First-principles data

V_O at the 180° (100) domain wall in orthorhombic Pca2_1 Hf₀.₅Zr₀.₅O₂ (wall retaining the tetragonal pattern and polar-layer alignment, layer-by-layer cation order along [001], q = +2, defect at reduced coordinates (0.25, 0.75, 0.25) of the nonpolar parent structure, 3-fold oxygen site, 51 Å² of wall per defect) was studied in PBEsol on r²SCAN+rVV10 geometries (remark: not checked against measurements; the defect changes its form as the wall passes; the periodic cell distorts the wall's potential step; uncorrected for its images' field, which can attract the wall), where its size of its energy difference between the two domains equals 0.056 eV.
La substituting for Hf at the 180° domain wall on (010) in ferroelectric orthorhombic (Pca2_1) Hf₀.₅Zr₀.₅O₂ (same tetragonal pattern in both domains, no polar-layer offset, cation species alternating by plane along [001], defect charge -1, site (0, 0, 0) of the nonpolar parent cell, wall area per defect 53 Å²) was studied in PBEsol on r²SCAN+rVV10 geometries (remark: not checked against measurements; uncorrected for its images' field, which can attract the wall), where its size of its energy difference between the two domains equals 0.000 eV.
a vacancy of O at the head-to-tail 90° domain wall on (011) in polar orthorhombic (Pca21) HfO2 (a twin that exchanges b and c, by the operation (a,c,b), charge 0, defect at (0.25, 0.75, 0.75) of the non-polar parent's cell, 3-fold O site, one defect per 74 Å² of wall) was studied in LDA on r²SCAN+rVV10 geometries (remark: not checked against measurements), where its size of its energy difference between the two domains equals 0.002 eV.
Al_Hf–V_O pair at the 180° (010) DW in polar o-phase HfO₂ (Pca2_1) (DW with no tetragonal-mode reversal or polar-layer shift, charge state +1, complex at (0, 0, 0) and (0.25, -0.25, 0.25) of the nonpolar parent, 3-coordinate O site, 53 Å² of DW per complex) was studied in PBEsol on r²SCAN+rVV10 geometries (remark: not checked against measurements; the defect partly reverses its neighbours; uncorrected for its images' field, which can attract the wall), where its size of its energy difference between the two domains equals 0.678 eV.
Y_Hf–V_O pair at the 180° (100) DW in polar o-phase HfO₂ (Pca2_1) (DW with no tetragonal-mode reversal or polar-layer shift, charge state +1, complex at (0, 0, 0) and (0.25, -0.25, -0.25) of the nonpolar parent, 3-coordinate O site, 51 Å² of DW per complex) was studied in PBEsol on r²SCAN+rVV10 geometries (remark: not checked against measurements; uncorrected for its images' field, which can attract the wall), where its size of its energy difference between the two domains equals 0.223 eV.
Within r²SCAN+rVV10, La_Hf–V_O pair at the 180° (010) DW in polar o-phase HfO₂ (Pca2_1) (Pbca-type wall reversing the tetragonal pattern but keeping polar-layer registry, q = +1 complex involving a 3-coordinate O site, at (0, 0, 0) and (0.25, -0.25, -0.25) in the paraelectric parent cell, one per 53 Å² of wall) (remark: not checked against measurements; the defect's form is only metastable; uncorrected for its images' field, which can attract the wall; the defect changes its form as the wall passes) is found to have a size of its energy difference between the two domains of 0.315 eV.
Al substituting for Hf at the 180° domain wall on (010) in ferroelectric orthorhombic (Pca2_1) Hf₀.₅Zr₀.₅O₂ (with the tetragonal pattern kept and the polar layers in register, cations ordered in planes that alternate along c, at +1% biaxial strain across the polar axis, charge -1, defect at (0, 0, 0) of the non-polar parent's cell, one defect per 53 Å² of wall) was studied in LDA on r²SCAN+rVV10 geometries (remark: not checked against measurements; uncorrected for its images' field, which can attract the wall), where its size of its energy difference between the two domains equals 0.001 eV.
Y_Zr–V_O pair at the 180° (100) DW in polar o-phase ZrO₂ (Pca2_1) (with the tetragonal pattern reversed and the polar layers in register, charge +1, defect at (0, 0, 0) and (-0.25, -0.25, 0.25) of the non-polar parent's cell, 3-fold O site, one defect per 51 Å² of wall) was studied in HSE06 on r²SCAN+rVV10 geometries (remark: not checked against measurements; uncorrected for its images' field, which can attract the wall), where its size of its energy difference between the two domains equals 0.006 eV.
the N_O defect at the head-to-tail 90° (011) domain wall in Pca21 HfO₂ (a twin that exchanges b and c, by the operation (a,c,b), charge -1, defect at (0.25, 0.75, 0.25) of the non-polar parent's cell, O site 3-fold in one domain and 4-fold in the other, one defect per 74 Å² of wall) was studied in PBEsol on r²SCAN+rVV10 geometries (remark: not checked against measurements; the periodic cell distorts the wall's potential step; uncorrected for its images' field, which can attract the wall), where its size of its energy difference between the two domains equals 0.368 eV.